DFT results

According to DFT-PBEsol, a film with its surfaces parallel to the (100) planes of manganese monophosphide (t ≈ 8 Å, outermost P atoms replaced with B) has a work function of 4.99 eV.
At the DFT-r2SCAN level, the (110) surface of β-LiAl (Fd-3m) (8.9 Å film) shows a work function of 4.14 eV.